1. Be8CoIrAl2 (P-4m2), +0.5% uniaxial strain along [100]: LAK (remark: doubtful) effective mass of electrons 0.38 m₀
2. Ge2SnSiO8 (Pmmm), +1% uniaxial strain along [001]: GW (G0W0 from PBEsol) calculated lowest direct bandgap 3.677 eV
3. Ni9ZnSn2 (P4/mmm): SevenNet-0 (machine-learned potential) Voigt–Reuss–Hill shear modulus 57.98 GPa, E_Hill 157.3 GPa, C11 237.6 GPa, C12 151.0 GPa, C13 158.2 GPa, C33 233.9 GPa
4. TiPtSe4 (P2/m, #10), on the lattice of TiPtS4: vdW-DF-C09 average DOS within approximately ±0.2 eV of the Fermi level 0.288 states/eV per atom
5. Ru8Ga (I4/mmm, #139): r2SCAN cell volume per atom 14 Å³/atom
6. Be4HgTe5 (I-4m2): PBEsol harmonic average of the effective mass of holes over crystal directions 0.296 m₀, Voigt–Reuss–Hill shear modulus 31.67 GPa, E_Hill 79.97 GPa, C11 102.6 GPa, C12 22.20 GPa
7. Ti3NbCoAl5 (P4mm, #99), -2% uniaxial strain along [001]: PBEsol cell volume per atom 15 Å³/atom
8. ZnGa2S2TeSe (P1, #1), +1.6% uniaxial strain along [001]: HSE06 cell volume per atom 25 Å³/atom
9. V8FeCoZn2 (I4/mmm, #139): PBEsol (remark: without LO-TO splitting) highest phonon wavenumber at q = 0 (without LO–TO splitting) 303 cm^-1
10. GeSn5C2 (Pm): PBEsol formation enthalpy 0.5 eV atom⁻¹
11. MnCu14Al (P4/mmm, #123): mTASK average DOS within approximately ±0.4 eV of the Fermi level 0.259 states/eV per atom, spin polarisation of the electronic states near the Fermi level -3.59 %, largest on-site spin moment 4.325 Bohr magnetons
12. CaSn2S3 (P-3m1), at 1.5 GPa: PET-MAD-S 1.6 (machine-learned potential) cell volume per atom 24 Å³/atom